Task: estimate the RPBE result for PbBaOS (R3m) (+1% axial strain in the [0001] direction).
Answer: volume 26.2 Å³ per atom